Simulation summary

Within PBEsol+DMFT, Y2Fe4Si3Ge (Amm2) (-2.4% biaxial strain in the (001) plane) is found to have a highest long-lived on-site d-electron moment in the paramagnetic (PM) phase of 0.422 μB, an instantaneous d-shell moment (maximum over sites) of 1.732 μB and a QP mass enhancement of 1.471.

A15 V3Ir (Pm-3n) was studied in PBEsol+DMFT, where its highest long-lived on-site d-electron moment in the paramagnetic (PM) phase equals 0.121 μB, its instantaneous d-shell moment (maximum over sites) equals 1.852 μB and its QP mass enhancement equals 1.226.

ZrMo (P4/nmm) was studied in PBEsol+DMFT, where its highest long-lived on-site d-electron moment in the paramagnetic (PM) phase equals 0.078 μB, its instantaneous d-shell moment (maximum over sites) equals 1.754 μB and its QP mass enhancement equals 1.040.

Ba2VO4 (I4/mmm) was studied in PBEsol+DMFT, where its highest long-lived on-site d-electron moment in the paramagnetic (PM) phase equals 0.965 μB and its instantaneous d-shell moment (maximum over sites) equals 1.558 μB.

TiNb₂TaC₄ (Pmmm) was studied in PBEsol+DMFT, where its highest long-lived on-site d-electron moment in the paramagnetic (PM) phase equals 0.072 μB, its instantaneous d-shell moment (maximum over sites) equals 1.648 μB and its QP mass enhancement equals 1.050.

SrNi2B2N (I4/mmm) (on the lattice of SrRh2B2N) was studied in PBEsol+DMFT, where its highest long-lived on-site d-electron moment in the paramagnetic (PM) phase equals 0.069 μB, its instantaneous d-shell moment (maximum over sites) equals 1.022 μB and its QP mass enhancement equals 1.217.

TaMo₂C (P6₃/mmc) was studied in PBEsol+DMFT, where its highest long-lived on-site d-electron moment in the paramagnetic (PM) phase equals 0.074 μB, its instantaneous d-shell moment (maximum over sites) equals 1.736 μB and its QP mass enhancement equals 1.049.

CoWMo₆ (C2/m) was studied in PBEsol+DMFT (remark: not the ground state), where its highest long-lived on-site d-electron moment in the paramagnetic (PM) phase equals 0.972 μB, its instantaneous d-shell moment (maximum over sites) equals 1.751 μB and its QP mass enhancement equals 1.772.

Co₂NiSi₆ (P3̄m1) was studied in PBEsol+DMFT, where its highest long-lived on-site d-electron moment in the paramagnetic (PM) phase equals 0.037 μB, its instantaneous d-shell moment (maximum over sites) equals 1.268 μB and its QP mass enhancement equals 1.081.

Within PBEsol+DMFT, RbMoSeO6 (P312) (+1% uniaxial strain along [11-20]) is found to have a highest long-lived on-site d-electron moment in the paramagnetic (PM) phase of 0.216 μB, an instantaneous d-shell moment (maximum over sites) of 1.581 μB and a QP mass enhancement of 1.223.

Within PBEsol+DMFT, NbAu₄ (I4/m) is found to have a highest long-lived on-site d-electron moment in the paramagnetic (PM) phase of 0.476 μB, an instantaneous d-shell moment (maximum over sites) of 1.843 μB and a QP mass enhancement of 1.240.

Mn2RhIn (F-43m) was studied in PBEsol+DMFT (remark: not the ground state), where its highest long-lived on-site d-electron moment in the paramagnetic (PM) phase equals 3.858 μB and its instantaneous d-shell moment (maximum over sites) equals 3.968 μB.